(001) GaPtS surface (P21), 8.4 Å film / DFT-PBEsol (remark: doubtful) / work function 4.98 eV
Ta3TeI7 (P63mc), 2D sheet, 1 layer / r²SCAN+D3(BJ)+SOC (remark: doubtful) / electron affinity 4.47 eV
Ca8Sb5Te (I-4), As substituting for Sb (site 1 of 2), 1 in 10 / DFT-r2SCAN / lattice constant a 9.413 Å / lattice constant c 9.473 Å / mean distance from the doped site to its 8 nearest neighbours 3.172 Å / change in volume per atom -1.366 %
(010) Al3Ga2AsSb4 surface (Cm), 6.4 Å film / rMS-RPBEl / ionization potential 4.91 eV
TiHf2GeO8 (Pmmm) / RS-DDH / calculated widest gap near the Fermi level 3.812 eV / calculated gap between filled and empty levels 3.812 eV
NiMn2RhSe8 (C2/m) / r²SCAN+rVV10 (remark: not the ground state) / mean distance from Ni to its 6 nearest neighbours 2.400 Å / mean distance from Mn to its 6 nearest neighbours 2.476 Å
CoCu2Al4 (R-3m), (11-20) surface, 6.9 Å film / DFT-r2SCAN / density of states within about 0.2 eV of the Fermi level 0.468 states/eV per atom / spin polarisation near the Fermi level -15.83 % / largest spin moment on one atom 1.666 μB
Au3Cu (Pm-3m), Zn substituting for Au, 1 in 24 / DFT-r2SCAN / density of states within about 0.4 eV of the Fermi level 0.289 states/eV per atom